DFT results

crystal & space group & system & functional & remark & result \\
\hline
gaseous Mg(NH2)(NHtBu) & - & name: amido(tert-butylamido)magnesium & B2GP-PLYP-D3(BJ)//ωB97X-D3(BJ) & not checked against measurements & first vertical ionization energy 7.76 eV; IE_ad 7.50 eV; adiabatic electron affinity (EA_a) 0.23 eV; vertical detachment energy of the anion 0.81 eV \\
ordered Mg0.5Zn0.5O & Pmc2_1, no. 26 & Zn-site Cd (CdZn), atomically ordered alloy & DD-RSH-CAM & not converged with the cell's size & ZPL position for electron capture by a center of charge +1 4.59 eV; Franck–Condon relaxation energy on electron trapping by the +1 charge state 1.28 eV; mean energy of the phonons coupled to electron capture by a center of charge +1 48 meV; Huang–Rhys factor (lower bound) for electron capture in the +1 charge state 26.6; classical nonradiative multiphonon (NMP) barrier for electron capture in charge state +1 2.14 eV; emission peak energy for radiative electron capture in charge state +1 3.31 eV \\